Simulation summary

rev-vdW-DF2 run on the reaction SiH3F* → SiH3* + F* on Si-terminated Mo5Si3(110) (remark: it probably has a faster way to split) finished: breaking F-Si bond distance at the TS = 2.41 Å, ν_imag of the transition state (magnitude, slab frozen) = 150 1/cm, net charge on the adsorbate at the saddle point (Bader partitioning) = -0.97 e, ΔZPE‡ (forward) = -0.07 eV
rev-vdW-DF2 run on cleavage of fluorine from surface-bound SiFI2, with SiI2 and F both staying adsorbed, on NiSi2(111) terminated by silicon (remark: a reactant or product has no intact minimum) finished: breaking F-Si bond distance at the TS = 1.84 Å, ν_imag of the transition state (magnitude, slab frozen) = 109 1/cm, net charge on the adsorbate at the saddle point (Bader partitioning) = -0.41 e, ΔZPE‡ (forward) = -0.04 eV
rev-vdW-DF2 run on loss of one F atom from adsorbed SiF2 to the Mo(111) surface, leaving SiF* and F* finished: breaking F-Si bond distance at the TS = 2.29 Å, ν_imag of the transition state (magnitude, slab frozen) = 164 1/cm, net charge on the adsorbate at the saddle point (Bader partitioning) = -1.01 e, ΔZPE‡ (forward) = -0.02 eV
rev-vdW-DF2 run on SiF* ⟶ F* + Si* dissociation on the Si-terminated (10-12) facet of NbSi2 (remark: the surface itself rearranges) finished: breaking F-Si bond distance at the TS = 2.00 Å, ν_imag of the transition state (magnitude, slab frozen) = 149 1/cm, net charge on the adsorbate at the saddle point (Bader partitioning) = -0.53 e, ΔZPE‡ (forward) = -0.04 eV